First-principles data

At the DFT (r2SCAN) level, Au₄GeLa₂Sn₃ (P-4m2) shows an unscreened Drude ħω_p of 4.16 eV, an unscreened plasma energy (minimum over polarisation directions) of 3.26 eV, a lowest volume plasmon energy Ep of 11.93 eV, a quasi-static Q_LSPR (−ε1/ε2) at 633 nm of 0.06, a solar absorptance of an opaque sample of 40 % and a T_lum (film thickness 10 nm) of 22 %.
According to DFT (r2SCAN), MoRhV₂ (P4/mmm) has an unscreened Drude ħω_p of 4.30 eV, a lowest volume plasmon energy Ep of 10.96 eV, a quasi-static Q_LSPR (−ε1/ε2) at 633 nm of 0.24, a solar absorptance of an opaque sample of 33 %, a T_lum (film thickness 10 nm) of 13 % and a bandwidth of hyperbolic dispersion of 0.00 eV.
According to DFT (r2SCAN), Hf₃Mo₂Pd (Cmmm) has an unscreened Drude ħω_p of 5.13 eV, an unscreened plasma energy (minimum over polarisation directions) of 4.64 eV, a lowest volume plasmon energy Ep of 13.19 eV, a quasi-static Q_LSPR (−ε1/ε2) at 633 nm of 0.15, a solar absorptance of an opaque sample of 38 % and a T_lum (film thickness 10 nm) of 25 %.
According to DFT (r2SCAN), AgMgPtSr (R3m) has an unscreened Drude ħω_p of 4.67 eV, an unscreened plasma energy (minimum over polarisation directions) of 3.63 eV, a lowest volume plasmon energy Ep of 6.73 eV, a quasi-static Q_LSPR (−ε1/ε2) at 633 nm of 0.88, a solar absorptance of an opaque sample of 37 % and a T_lum (film thickness 10 nm) of 46 %.
According to DFT (r2SCAN), Ti2AlB2 (Cmmm) has an unscreened Drude ħω_p of 3.46 eV, an unscreened plasma energy (minimum over polarisation directions) of 2.73 eV, a lowest volume plasmon energy Ep of 20.40 eV, a solar absorptance of an opaque sample of 48 %, a T_lum (film thickness 10 nm) of 27 % and a bandwidth of hyperbolic dispersion of 0.00 eV.
At the DFT (r2SCAN) level, Pt₅SnZn₂ (Pbam) shows an unscreened Drude ħω_p of 2.92 eV, an unscreened plasma energy (minimum over polarisation directions) of 2.71 eV, a quasi-static Q_LSPR (−ε1/ε2) at 633 nm of 0.49, a solar absorptance of an opaque sample of 35 %, a T_lum (film thickness 10 nm) of 17 % and a bandwidth of hyperbolic dispersion of 0.00 eV.
According to DFT (r2SCAN), C15 Co₂Zr (Fd-3m) has an unscreened Drude ħω_p of 3.24 eV, a lowest volume plasmon energy Ep of 16.22 eV, a quasi-static Q_LSPR (−ε1/ε2) at 633 nm of 0.07, a solar absorptance of an opaque sample of 38 %, a T_lum (film thickness 10 nm) of 15 % and a mean ε2 over 800–2500 nm (interband only, no Drude term) of 50.
According to DFT (r2SCAN), Ge₃Ni₁₂Ti (P4/mmm) has an unscreened Drude ħω_p of 1.82 eV, an unscreened plasma energy (minimum over polarisation directions) of 1.54 eV, a lowest volume plasmon energy Ep of 17.60 eV, a quasi-static Q_LSPR (−ε1/ε2) at 633 nm of 0.45, a solar absorptance of an opaque sample of 35 % and a T_lum (film thickness 10 nm) of 18 %.